Computed values

hexagonal WSn₂ (P6₂22), (0001) face, 7.5 Å thin film
functional: GGA-PBEsol
surface energy: 1.2 J/m²

tetragonal AuGaGeTe₄ (I4̄), neutral Ge-site vacancy, 35-atom cell, chemical potentials of the pure elements
functional: SevenNet-l3i5 (machine-learned potential)
formation energy E_f: 1.3 eV

monoclinic Al₂Ga₄P₂As₃Sb (Cm)
functional: PET-MAD-S 1.6 (machine-learned potential)
formation enthalpy: -0.4 eV/atom

tetragonal ordered Al₀.₂Sc₀.₈N (I4/m), (100) face, 6.9 Å thin film
functional: r2SCAN meta-GGA
computed smallest direct gap: 1.604 eV